Simulation summary

Ge substituting for Ga (next to 4 Sb) in In2Ga2PSb3 in Amm2 (1 in 8) was studied in DFT (r2SCAN), where its substitution energy equals 1.0 eV.

Within rev-vdW-DF2, Cl substituting for S in HfSSe in P-1 (1 in 12) (remark: doubtful) is found to have a substitution energy of -0.2 eV.

Within MACE-MPA-0 (machine-learned potential), P substituting for C in Nb3Al2C in P4132 (1 in 4) is found to have a substitution energy of 0.1 eV.

The point defect P$_\text{Si}$ (site 1 of 7) in monoclinic Ge$_{5}$Si$_{7}$Sn$_{4}$ in Cm (sublattice concentration 1/14) was studied in r²SCAN+rVV10, where its substitution energy equals 0.3 eV.